Crystal  Space group  Theory  Shear elastic modulus [GPa]  E-modulus [GPa]  Poisson's ratio (μ)  Volumetric mass density [g/cm³]  Bulk modulus B [GPa]  Universal elastic anisotropy index  measured
CaMg2Al6O12  P-6  r²SCAN  137  340  0.24  3.96  217  0.19  -
breithauptite (NiSb)  P63/mmc  r²SCAN  59.0  153  0.30  8.75  125  0.13  density 8.42 g/cm³ (breithauptite, natural mineral, minor Co and As)
lanthanum oxide bromide  P4/nmm, No. 129  r²SCAN  27.6  67.8  0.23  5.94  26.3  4.9  density 6.11 g/cm³ (PbFCl type, X-ray density from lattice constants, X-ray diffraction)
AgAlGeTe₄  I-4, No. 82  r2SCAN+rVV10  18.0  45.9  0.27  5.51  33.8  0.98  -
Sc2Ir6B  Fm-3m  r²SCAN  143  363  0.27  16.2  269  0.03  -
SrZn₃Ti₄O₁₂  Im-3, No. 204  r²SCAN  116  297  0.27  5.32  219  0.11  -
Ca3MgPd3  Cmcm  r²SCAN  24.2  63.4  0.31  4.79  56.3  0.17  -
LaFeN3  P-1  r²SCAN  47.9  126  0.31  5.94  99.0  2.2  -
Y₆Bi₃SbAs₂  C2/m, No. 12  r2SCAN+rVV10  42.8  106  0.24  6.95  68.1  0.93  -
La₉Ga₄  I4/m, No. 87  r²SCAN  15.4  41.0  0.33  6.34  39.5  2.7  -
Ca₂Ga₃Ge  Pmm2, No. 25  r²SCAN  43.2  103  0.19  4.43  52.2  0.80  -
Y₃Pd₂Au₃  P-62m, No. 189  r²SCAN  33.7  90.9  0.35  10.5  98.3  0.09  -
Ca₅As₄  Cmce, No. 64  r2SCAN+rVV10  30.6  76.7  0.25  3.69  51.8  0.54  -
Sc₆Ir₇Ga₁₆  Fm-3m, No. 225  r²SCAN  47.2  128  0.35  9.63  145  1.7  -
LaCoIr₂Al₄  R-3m, No. 166  r²SCAN  71.3  179  0.26  8.47  118  0.74  -
ZrPd₅Ga₂  I4/mmm, No. 139  r²SCAN  56.0  152  0.36  10.4  175  2.0  -